Calculated properties

r2SCAN gives ScMgPt2 (space group Fm-3m) a cell volume per atom of 16.6 Å³/atom.

r2SCAN+rVV10 predicts that Na3TaS4 (space group I-42m) has a cell volume per atom of 27.6 Å³/atom.

r2SCAN+rVV10 gives CsCuZrCl6 (space group R3m) a cell volume per atom of 29.8 Å³/atom.

HSE06 gives NaTlF4 (space group P4/mmm) a theoretical energy band gap of 4.02 eV.

r2SCAN gives ScNiAl2 (space group Cmcm) a smallest unscreened plasma frequency for any polarisation direction of 3.10 eV, a maximum directional plasma frequency ω_p,max of 4.83 eV, a root-mean-square band velocity at E_F of 4.92 10⁵ m/s, a ρλ product of 16.1 10⁻¹⁶ Ω m², a resistivity times electron mean free path along the axis where the product is smallest of 11.8 10⁻¹⁶ Ω m² and a ρλ along the worst axis of 24.9 10⁻¹⁶ Ω m².

r2SCAN gives Hf3HF11 (space group Iba2) a formation enthalpy of -3.69 eV/atom.

PBEsol with the coupling to phonons predicts that Rh3InSnSe2 (space group R-3m) has an electronic specific heat coefficient γ of 4.42 mJ/(mol K²).

PBEsol, at 300 K with vibrations predicts that DyRhBi (space group Pnma) has a PBEsol volume at 300 K including vibrational effects of 21.97 Å³/atom.

HSE06 predicts that CsSbO(OH)2 (space group P2_1/m) has a formation enthalpy of -1.30 eV/atom.

r2SCAN gives ZnIn2S4 (space group P3m1) a net magnetic moment μ of 0.00 μB/atom.

r2SCAN predicts that SnGeSe2 (space group R3m) has a D_calc of 5.59 g/cm3 and an E_coh of 3.32 eV/atom.

PBEsol gives Lu3ScPd4 (space group Im-3m) a formation enthalpy of -0.90 eV/atom.